DFT results

Ir-Pd-Zn compound IrPd$_2$Zn$_3$ (space group P4/mmm) by r²SCAN (remark: metallic, and in good metals electrons carry most of the heat) → bulk-to-shear modulus ratio 2.86, longitudinal speed of sound 4.69 km/s, shear-wave speed c$_s$ 2.29 km/s, average speed of sound 2.57 km/s, T$_D$ 320 K, κ$_{min}$ 0.90 W/m-K
lanthanum nickel nitride (LaNiN) (space group P4$_2$/mmc) by r²SCAN (remark: metallic, and in good metals electrons carry most of the heat) → bulk-to-shear modulus ratio 2.82, longitudinal speed of sound 5.23 km/s, shear-wave speed c$_s$ 2.57 km/s, average speed of sound 2.88 km/s, T$_D$ 338 K, κ$_{min}$ 0.89 W/m-K
Sc-Pd-Au compound ScPd$_4$Au (space group Cmmm) by r²SCAN (remark: metallic, and in good metals electrons carry most of the heat) → bulk-to-shear modulus ratio 2.67, longitudinal speed of sound 4.57 km/s, shear-wave speed c$_s$ 2.29 km/s, average speed of sound 2.56 km/s, T$_D$ 304 K, κ$_{min}$ 0.81 W/m-K
Sr3Pd2P3 (space group Cmcm) by r²SCAN (remark: metallic, and in good metals electrons carry most of the heat) → bulk-to-shear modulus ratio 1.71, longitudinal speed of sound 4.83 km/s, shear-wave speed c$_s$ 2.76 km/s, average speed of sound 3.07 km/s, T$_D$ 323 K, κ$_{min}$ 0.72 W/m-K